{"formula": "AgCl3Mg", "sg": "#11", "xc": "PET-OMAD-S (machine-learned potential)", "Debye temperature ΘD from the average sound velocity [K]": 184.4}